Computed values

r²SCAN predicts that a Zn atom (neighbours O at 1.94, 1.95, 1.95 and 2.22 Å; nearest metal In at 2.92 Å; 4.21 Å from the defect) at an O vacancy (charge +1; the missing O was bonded to 2 Ga and 2 Zn; nearest metals Ga at 1.6 Å, Zn at 1.9 Å, Zn at 2.4 Å, Ga at 2.4 Å and Zn at 3.5 Å) in amorphous InGaZnO4 (remark: not checked against measurements; a learned potential made the glass; the isotropic part lacks core polarization; this form is never the stable one in HSE06) has a ⁶⁷Zn isotropic hyperfine parameter A_iso of 11.3 MHz, a principal ⁶⁷Zn HFCC (smallest in magnitude) of 10.6 MHz, an intermediate-magnitude principal value of the ⁶⁷Zn hyperfine tensor of 10.7 MHz and a ⁶⁷Zn hyperfine principal value (largest in magnitude) of 12.7 MHz.